Computed values

low-density amorphous InGaZnO$_4$ (4.75 g/cm³), Zn atom (with a share of the trapped electrons; neighbours O at 1.96, 1.98 and 2.12 Å; nearest metal In at 2.58 Å; 1.74 Å from the defect) at an O vacancy (charge 0; the missing O was bonded to 1 In, 1 Ga and 1 Zn; nearest metals In at 1.5 Å, Zn at 1.7 Å, Ga at 2.7 Å, Zn at 2.9 Å and Zn at 3.5 Å) by HSE06 ΔSCF on r2SCAN geometries (remark: not checked against measurements; a learned potential made the glass; includes a lasting rearrangement of the glass) => ΔBE(Zn 2p) relative to the Zn mean in the defect-free film -0.84 eV